DFT results

When the Ca–Ge complex (CaZr–GeZr) in monoclinic ZrO₂ is calculated with HSE06 hybrid DFT, the pairing energy (Fermi level in the middle of the gap, positive if bound) is 0.43 eV and the pairing energy (Fermi level at the conduction band minimum, positive if bound) is -0.45 eV.
We ran r2SCAN meta-GGA on a dilute Mn solute in monoclinic calcium nickel carbide (Ca₄Ni₃C₅) in C2/m (remark: it replaces Ni) and found that its heat of solution ΔH_sol at the solubility limit is 0.43 eV, its solute misfit volume is 5.4 Å³ per solute atom and its solute magnetic moment is 2.7 μ_B.
We ran DD-RSH-CAM on Y on Th's site in ThOSe in P4/nmm and found that its acceptor ionization energy (0/−) is 0.01 eV and its (0/−) acceptor level below the conduction band is 1.76 eV.
We ran r2SCAN meta-GGA on the tetragonal intermetallic Fe₃Ir (001) surface in P4/mmm (terminated by a half-occupied layer of Fe, with FeIr beneath) and found that its electron work function is 3.8 eV.